At the HSE06 level, the point defect Zn(Al) (next to 3 Cu and 3 Pt) in Pt2NiCuAl6 (P3m1, trigonal) (1 in 24) shows a substitutional energy of 0.54 eV.
According to PBEsol, the point defect Au(Ti) in anatase (titanium dioxide) (1 in 10) has a substitutional energy of 11.14 eV.
At the HSE06 level, the point defect Se(As) (site 2 of 2) in ordered InP0.4As0.6 (F222, orthorhombic) (1 in 9) shows a substitutional energy of 0.41 eV.
According to optB88-vdW, the point defect As(Cu) in stannite-type Cu2HgSnS4 (1 in 8) (remark: doubtful: it includes the strain energy of another functional's geometry) has a substitutional energy of 2.06 eV.
According to HSE06, Ag substituting for Au (6-fold site) in Au3Sb2 (P21/c) (1 in 18) has a substitutional energy of 0.32 eV.
According to HSE06, the point defect Mg(Ag) in AgAuGa2Se4 (I-4, tetragonal) (1 in 5) (remark: doubtful: it includes the strain energy of another functional's geometry) has a substitutional energy of -0.79 eV.
According to PBEsol, the point defect Ga(Sn) in a sheet of ZrSnS4 (1 in 6) has a substitutional energy of 0.57 eV.
At the SevenNet-l3i5 (machine-learned potential) level, the point defect Zn(Cu) in YCuOSe (P4/nmm, tetragonal) (1 in 8) shows a substitutional energy of -0.06 eV.
According to PBEsol, the point defect Te(Si) in wurtzite-stannite Cu2HgSiS4 (1 in 4) has a substitutional energy of 3.24 eV.
According to PET-OMat-S (machine-learned potential), the point defect Na(Ca) in Sr2CaAu (Cmcm, orthorhombic) (1 in 6) has a substitutional energy of 0.28 eV.
At the BEEF-vdW level, the point defect Lu(Ca) in calcium tungstate (C2/c, monoclinic) (1 in 4) shows a substitutional energy of 0.74 eV.
At the LDA level, the point defect Co(Si) (site 3 of 4) in ordered Ge0.25Si0.75 (P-4m2, tetragonal) (1 in 24) (remark: doubtful: it includes the strain energy of another functional's geometry) shows a substitutional energy of 1.69 eV.